Q: What does DD-r²SCANH give for LiF·2H2O [I-42d, tetragonal]?
A: The Eg^dir − Eg (DD-r2SCANH) is 0.21 eV.

Q: What does DD-r²SCANH with spin-orbit coupling give for ordered Ga0.5Al0.5P [P63mc, hexagonal]?
A: The Eg^dir − Eg (DD-r2SCANH) is 0.13 eV.